First-principles data

amorphous Ga-Zn oxide (Ga:Zn = 1:2), defect-free, quenched sample 5 by LAK ΔSCF on r²SCAN geometries (remark: such values missed their lab check; a learned potential made the glass) → change in the mean binding-energy difference O 1s less Ga 2p (relative to crystalline β-Ga2O3) -0.01 eV, change in the mean binding-energy difference O 1s less Zn 2p (relative to crystalline ZnO) -0.15 eV